Simulation summary

With r2SCAN with HSE06 band edges, we obtain for a substitutional S impurity at the N site in Ca3BN3 (space group P4/mmm) (Wyckoff position 1c at (0.5, 0.5, 0), growth conditions giving the defect its lowest formation energy) an E_form (EF at midgap) of 0.56 eV.
With r2SCAN+SOC, we obtain for FeNbP2 (space group Pnma) a m_orb(Nb) for M ∥ b of -0.005 Bohr magnetons, a m_orb(Fe) for M ∥ b of 0.056 Bohr magnetons, a Nb orbital moment for magnetization along the c axis of -0.007 Bohr magnetons and a Fe orbital moment for magnetization along the c axis of 0.046 Bohr magnetons.
With r2SCAN, we obtain for SnMg30CuO32 (space group P4/mmm) a volume per atom of 9.5 A^3/atom.
With r2SCAN, we obtain for Au2MgSrGe2 (space group P-3m1) an abs(CQ) for Au of 304 MHz and a max. NQR freq. (Au) of 152 MHz.